Calculated properties

DFT-r2SCAN gives Co substituting for Al at the Σ5 (310)[001] symmetric tilt grain boundary in CsCl-type NiAl (one solute atom per 0.78 nm²) (remark: not checked against measurements) a segregation energy from a substitutional site in bulk NiAl (negative if bound) (most stable site) of -0.36 eV.